DFT results

Zr2Rb2O5 in No. 123
functional: r2SCAN
remark: doubtful: it includes the strain energy of another functional's geometry
ΔHf: -3.0 eV atom⁻¹

PNb2VO10 in No. 6
functional: PBE
ΔHf: -2.3 eV atom⁻¹

ferroelectric lithium niobate in No. 161
functional: PBE
remark: doubtful: it includes the strain energy of another functional's geometry
ΔHf: -2.6 eV atom⁻¹
observed: formation enthalpy -1338 kJ/mol

L12 AuAg3 in No. 221
functional: optB88-vdW
remark: doubtful: it includes the strain energy of another functional's geometry
ΔHf: -0.1 eV atom⁻¹

InCuAg2 in No. 123
functional: TPSS
remark: doubtful: it includes the strain energy of another functional's geometry
ΔHf: 0.0 eV atom⁻¹

WMoO5 in No. 38
functional: r2SCAN
remark: doubtful: it includes the strain energy of another functional's geometry
ΔHf: -2.2 eV atom⁻¹

WTiSi4 in No. 38
functional: r2SCAN
ΔHf: -0.2 eV atom⁻¹

Sb6TeSe5 in No. 156
functional: optB88-vdW
ΔHf: -0.2 eV atom⁻¹

ordered W0.375Mo0.625N in No. 25, Pmm2 site ordering, fraction of unlike pairs = 56%
functional: PET-OMat-S (machine-learned potential)
ΔHf: -0.4 eV atom⁻¹

Mn2Pr2BaO7 in No. 63
functional: PBE+U
ΔHf: -3.0 eV atom⁻¹

B6Sb in No. 166
functional: MACE-MPA-0 (machine-learned potential)
ΔHf: 0.1 eV atom⁻¹

CrCu2LiF7 in No. 15
functional: PBE+U
ΔHf: -2.4 eV atom⁻¹

FeMoPBi in No. 156
functional: MACE-MPA-0 (machine-learned potential)
ΔHf: 0.0 eV atom⁻¹

NaK5S3 in No. 189
functional: r2SCAN+D3(BJ)
remark: doubtful: it includes the strain energy of another functional's geometry
ΔHf: -1.1 eV atom⁻¹

Cr4CN3 in No. 65
functional: PBEsol
ΔHf: -0.4 eV atom⁻¹

AlSc2N3 in No. 71
functional: r2SCAN
remark: doubtful: it includes the strain energy of another functional's geometry
ΔHf: -1.9 eV atom⁻¹

Na2BaNCl in P4/mmm
functional: r2SCAN
ΔHf: -0.9 eV atom⁻¹

TaHf2Sr3O9 in No. 123
functional: PBEsol
ΔHf: -3.3 eV atom⁻¹

MoSiC2 in No. 186
functional: optB88-vdW
remark: doubtful: it includes the strain energy of another functional's geometry
ΔHf: 0.2 eV atom⁻¹

kyanite (Al2SiO5) in P-1
functional: LDA
remark: doubtful: it includes the strain energy of another functional's geometry
ΔHf: -3.3 eV atom⁻¹
observed: formation enthalpy -2593.7 kJ/mol, or -3.3602 eV/atom (kyanite, 298 K)

ordered Hf0.25Zr0.75N in No. 187
functional: MACE-MPA-0 (machine-learned potential)
ΔHf: -1.7 eV atom⁻¹

ZrSiGe2 in No. 160
functional: PBE
ΔHf: 0.2 eV atom⁻¹

rock-salt indium antimonide
functional: PET-OMat-S (machine-learned potential)
ΔHf: 0.0 eV atom⁻¹
observed: InSb (F-43m): formation enthalpy -7.44 kcal/mol, or -0.161 eV/atom (298 K)

Li2CoO2F in P-3m1
functional: PBE+U
ΔHf: -2.2 eV atom⁻¹